According to r²SCAN+rVV10, Cu substituting for Ni at the coincidence interface of NiAl(110) with two sheets of graphene (solute coverage of one atom per 1.04 nm², surface unit cells matched 9:20, relative rotation 30°, 0.8% and -1.2% strain on graphene) (remark: not checked against measurements; an idealized interface, with no sites tried inside the graphene) has a free-surface segregation energy from a substitutional site in bulk NiAl (negative if bound) (solute on the NiAl fracture surface) of -0.38 eV.